Simulation summary

| Crystal | Method | Remark | E<sub>seg</sub> relative to the same defect in bulk CuAl<sub>2</sub> (negative = bound) [eV] |
|---|---|---|---|
| diffusion of the pair of substitutional Si and a vacancy on Cu sites along the (211) twin boundary in θ-CuAl2 | RPBE | not checked against measurements | -0.44 |